{"formula": "amorphous InGaZnO4 with a low mass density of 4.75 g cm⁻³", "case": "In atom (bonded to 4 O; 3.43 Å from the defect) at interstitial H (charge -1; as H on metal; nearest metals Ga at 1.7 Å, Zn at 1.8 Å, Ga at 3.1 Å, In at 3.4 Å and In at 3.5 Å)", "xc": "DFT-r2SCAN", "remark": "such values missed their lab check, which had only other elements; a learned potential made the glass; usually not the lowest form at this charge", "¹¹⁵In quadrupolar coupling constant C_Q [MHz]": 266, "quadrupolar asymmetry parameter ηQ": 0.62}